Sc₄AgGaAl₂ (112̄0) surface (space group R3̄m, no. 166), Sc₄AgGaAl₂ termination above Sc₄AgGaAl₂ / r²SCAN / surface energy σ: 1.28 J/m²
Ba₂Cd(BO₃)₂ (201̄) surface (space group C2/m, no. 12), O termination above B / r²SCAN / surface energy σ: 0.82 J/m²
Heusler Co₂TiSn (110) surface (space group Fm3̄m, no. 225), Co₂TiSn termination above Co₂TiSn / r²SCAN / surface energy σ: 2.01 J/m²
Ba₃LaB₂₄ (114) surface (space group P4/mmm, no. 123), 12 B termination above Ba₃La / r²SCAN / surface energy σ: 1.87 J/m²
Ba2PdPtIn4 (space group Amm2), (010) surface, ending in Ba2PdPtIn4 over Ba2PdPtIn4 / r²SCAN / surface energy σ: 0.87 J/m²
BaAuAs (101̄0) surface (space group P6₃/mmc, no. 194), AuAs termination above 2 Ba / r2SCAN+rVV10 / surface energy σ: 1.24 J/m²
NbIr (100) surface (space group Pmma, no. 51), NbIr termination above NbIr / r²SCAN / surface energy σ: 2.26 J/m²
ZrAuZnSn (111) surface (space group Pmmm, no. 47), ZrAuZnSn termination above ZrAuZnSn / r²SCAN / surface energy σ: 1.15 J/m²
FeB-type hafnium monosilicide (001) surface, HfSi termination above HfSi / r²SCAN / surface energy σ: 1.99 J/m²
L12 YPd3 (space group Pm-3m), (111) surface, ending in YPd3 over YPd3 / r²SCAN / surface energy σ: 1.49 J/m²
BaCaCrF₇ (111) surface (space group P2/c, no. 13), F (out of 3 F) termination above 4 F, 2 F (out of 3 F) and CrF / r2SCAN+U / surface energy σ: 0.54 J/m²
Ti₃Sn (111) surface (space group Pm3̄m, no. 221), Ti₃Sn termination above Ti₃Sn / r²SCAN / surface energy σ: 1.45 J/m²
AsPO5 (space group P212121), (001) surface, ending in 2 O over As / r²SCAN / surface energy σ: 0.82 J/m²
ZnRhF₅ (111̄) surface (space group C2/c, no. 15), half a layer of Rh termination above F / r²SCAN / surface energy σ: 0.69 J/m²
inverse trirutile Cr₂WO₆ (110) surface (space group P4₂/mnm, no. 136), 3 O termination above Cr₄W₂O₆ / r2SCAN+U / surface energy σ: 1.38 J/m²
tritantalum pentanitride (Ta₃N₅) (space group Cmcm, no. 63), (100) face, Ta₃N₅ termination above Ta₃N₅ / r²SCAN / surface energy σ: 1.47 J/m²
TiIr (100) surface (space group P4/mmm, no. 123), half a layer of Ir termination above Ti / r²SCAN / surface energy σ: 2.73 J/m²
NaCl-type thorium monoantimonide (111) surface, half a layer of Th termination above Sb / r2SCAN+rVV10 / surface energy σ: 1.65 J/m²
dicobalt silicide (Co₂Si) (space group Pnma, no. 62), (013) face, Co₂Si termination above Co₂Si / r²SCAN / surface energy σ: 2.08 J/m²
Ag5SbS4 (space group Cmc21), (100) surface, ending in S over 2 Ag / r²SCAN / surface energy σ: 0.25 J/m²
La₃Pd₅Si (011) surface (space group Imma, no. 74), half a layer of Pd termination above LaPd₂ / r²SCAN / surface energy σ: 1.23 J/m²
MnSn(BO₃)₂ (011̄2) surface (space group R3̄, no. 148), half a layer of B₂O₂ termination above 2 O / r2SCAN+U / surface energy σ: 0.96 J/m²
NaLuP₂S₆ (1̄12) surface (space group P1̄, no. 2), S (out of 3 S) termination above S, 2 S (out of 3 S) and S / r²SCAN / surface energy σ: 0.25 J/m²
CoIn2 (space group P-1), (001) surface, ending in In over CoIn2 / r²SCAN / surface energy σ: 0.79 J/m²